HSE06 gives the lanthanum scandium indium oxide La2ScInO6 (R-3, rhombohedral) an energy of formation of -3.11 eV/atom.
BEEF-vdW predicts that Li4Co intermetallic (I4/m, tetragonal) has an energy of formation of 0.17 eV/atom.
r2SCAN predicts that Cs4Na2AsP (P-6m2, hexagonal) has an energy of formation of -0.41 eV/atom.
HSE06 gives the titanium molybdenum aluminum carbide Ti6MoAlC4 (P-6m2, hexagonal) an energy of formation of -0.78 eV/atom.